B2SF4 (space group C2) by the RPA on formation and cohesion (on r2SCAN's orbitals) → ΔEf^RPA -2.32 eV/atom, E_coh (RPA) 4.72 eV/atom
high-temperature hexagonal BaAl2O4 by the RPA on formation and cohesion (on r2SCAN's orbitals) → ΔEf^RPA -3.39 eV/atom, E_coh (RPA) 5.97 eV/atom; vs measured: BaAl2O4 (P63): formation enthalpy -557.88 kcal/mol, or -3.456 eV/atom (298 K)